DFT results

1. Ruddlesden-Popper Sr5Ti4O13 in which La occupies 2 of the Sr sites and Al occupies 2 of the Ti sites in each 2-formula-unit cell, lowest-energy arrangement found, stress-free, space group P-1, axes of the ideal Ruddlesden-Popper cell with a ≤ b, single domain at 0 K, clamped strain: r²SCAN+rVV10 with PBEsol's Born charges and ε∞ (remark: this method missed its lab check; its symmetry isn't settled) effective k value along a over ±1 MV/cm 62.4, induced dipole moment per unit volume along a at 1 MV/cm 5.44 μC/cm², energy-storage density W at E = 1 MV/cm (E ∥ a) 2.65 J/cm³
2. Be-doped rock-salt CaO (2 Be replacing Ca in 16 formula units), single stress-free SQS, space group P-1, pseudocubic axes a ≤ b ≤ c, single-domain response at 0 K and constant strain: DFT-LDA (remark: not checked against measurements) ΔD/(ε0 ΔE) along c between E = ±1 MV/cm 13.1, induced polarization along c at 1 MV/cm 1.07 μC/cm², energy storage density at 1 MV/cm along c 0.54 J/cm³
3. perovskite KTaO3 with 1 K replaced by Na in a supercell of 8 formula units, stress-free, space group Pm-3m, pseudocubic axes a ≤ b ≤ c, single domain at 0 K and fixed strain: GGA-PBEsol (remark: the same calculation in r2SCAN+rVV10 missed its lab check; the soft mode is very sensitive to the pseudopotentials) ΔD/(ε0 ΔE) along c between E = ±1 MV/cm 159, induced polarization along c at 1 MV/cm 13.95 μC/cm², energy storage density at 1 MV/cm along c 5.03 J/cm³